Computed values

According to HSE06 hybrid DFT, the (110) surface of Hg2SeTe (I-42d) (9.0 Å film) has a theoretical smallest direct gap of 1.317 eV.
According to DFT-LDA, Na at the Cd position (Na_Cd) in CdCu2GeSSe3 (P1, #1) (1/5 substitution) (remark: doubtful: it includes the strain energy of another functional's geometry) has a substitution energy of -0.54 eV.
At the r2SCAN meta-GGA level, P at the C position (P_C) in SnSi3CGe3 (Pmm2, #25) (1/4 substitution) shows a density of states within about 0.4 eV of the Fermi level of 0.119 states/eV per atom.
According to BEEF-vdW, a neutral K vacancy (8-fold site) in K2P3 (Fddd) (40-atom cell, P-rich) (remark: doubtful: it includes the strain energy of another functional's geometry) has a defect formation energy of 0.59 eV.
At the DFT (PBEsol) level, the (100) facet of PdNa2Se2 (Cmc2_1, #36) (5.5-Å-thick slab) shows a mean distance to the nearest neighbour of 2.593 Å, a distance between the film's outermost nuclei of 3.910 Å and a shortest distance between two atoms of 2.365 Å.
According to HSE06 hybrid DFT, a (10-11)-oriented film of Zn2Sr (thickness of about 14 Å, with substitution of the outermost Sr by Eu) has a net moment of 1.09 μB/atom.
According to r²SCAN+D3(BJ), SnZn5Ca6 (Immm, #71) has an energy of formation of -0.33 eV/atom.
According to r²SCAN+D3(BJ)-ATM+SOC, a two-dimensional (2D) nanosheet of SnTeS4 (C2/m, #12) (2L) has a theoretical band gap of 0.91 eV.
According to HSE06 hybrid DFT, a neutral C monovacancy (V_C) (site 6 of 6) in TiSi4TaC6 (P3m1, #156) (48 atoms/cell) has a density of states within about 0.4 eV of the Fermi level of 0.117 states/eV per atom.
According to r²SCAN+rVV10+SOC, the (110) facet of GaAu2Zr (Fm-3m, #225) (4.6-Å-thick slab) has a work function of 4.42 eV.
At the r2SCAN meta-GGA level, the (101) facet of Ru2WTa3 (P4/mmm, #123) (12.0-Å-thick slab) shows a density of states within about 0.2 eV of the Fermi level of 0.745 states/eV per atom.
According to PET-MAD-S 1.6 (machine-learned potential), Sc4PTeS2 (Imma, #74) has a shear modulus (Hill average) of 49.77 GPa, a Young's modulus (Hill average) of 125.2 GPa, a highest zone-centre vibration of the computed cell of 349.2 cm⁻¹, a Poisson's ratio (Hill average) of 0.258, a longitudinal speed of sound in a polycrystal of 6.065 km/s and a transverse speed of sound in a polycrystal of 3.466 km/s.